the homogeneous gas-phase silylation step GeCl4 + SiH4 → GeCl3SiH3 + HCl was studied in PW6B95-D3(BJ)//ωB97X-D3(BJ) (remark: not checked against measurements), where its H(TS) − H(separated reactants) at 298 K on the singlet (S = 0) surface equals 227.9 kJ mol⁻¹.